Simulation summary

When a (10-10) slab of La3AuGa3Ge2 (P-62m) (18.9 Å film) is calculated with GGA-PBEsol, the work function is 2.61 eV. When Cu substituting for Ni (site 3 of 4) in PdNi7 (R-3m) (14.3% Cu) is calculated with MS-PBEl, the density of states within about 0.4 eV of the Fermi level is 0.906 states/eV per atom, the spin polarisation near the Fermi level is -63.27 %, the net spin moment of the cell is 4.637 μB and the largest spin moment on one atom is 0.894 μB. When LaInZnTeSe2 (Pm) is calculated with Hartree-Fock, the volume is 40.3 Å³/atom. When a (110) slab of Mn3Fe3Ni4 (P4/mmm) (3.5 Å film) is calculated with r²SCAN, the density of states within about 0.2 eV of the Fermi level is 0.716 states/eV per atom, the spin polarisation near the Fermi level is -67.92 % and the largest spin moment on one atom is 3.941 μB. We ran GGA-PBEsol on MgZn2O3 (Fmmm) (remark: doubtful: it relaxed to a cell whose proportions differ from the given one's by over 8%) and found that its electron effective mass is 0.23 m_e. We ran revTPSS on the neutral Ru vacancy (next to 6 Ru and 8 Ta) in Ta2Ru3 (I4/mmm) (25-atom cell, Ru-rich) (remark: doubtful: it includes the strain energy of another functional's geometry) and found that its formation energy is 2.20 eV. When the neutral Pt vacancy (5-fold site) in Y2CrPt3Si4 (P-4m2) (30-atom cell) is calculated with MS-B86bl, the density of states within about 0.4 eV of the Fermi level is 0.365 states/eV per atom, the spin polarisation near the Fermi level is -3.40 %, the net spin moment of the cell is 8 μB and the largest spin moment on one atom is 2.795 μB. We ran r2SCAN+rVV10 on substitutional Sc (12-fold site) in W (tungsten) (Pm-3n) (1 in 32) and found that its density of states within about 0.4 eV of the Fermi level is 0.461 states/eV per atom. We ran optPBE-vdW on Sn substituting for As in In2Ga2N3As (P3m1) (1 in 4) (remark: doubtful) and found that its density of states within about 0.4 eV of the Fermi level is 0.116 states/eV per atom. When Si substituting for Al in MgLa2Al (P4/mmm) (1 in 8) is calculated with rev-vdW-DF2, the density of states within about 0.4 eV of the Fermi level is 0.896 states/eV per atom. When Y2Hf3Zn2 (R3m) is calculated with optB88-vdW, the density of states within about 0.4 eV of the Fermi level is 0.727 states/eV per atom. When Zn substituting for B (site 2 of 2) in BS2 (boron disulfide) (P2_1/c) (1 in 8) is calculated with HSE06+D3(BJ), the theoretical widest gap near the Fermi level is 2.235 eV, the theoretical gap between filled and empty levels is 0.726 eV, the net spin moment of the cell is 1 μB and the largest spin moment on one atom is 0.325 μB.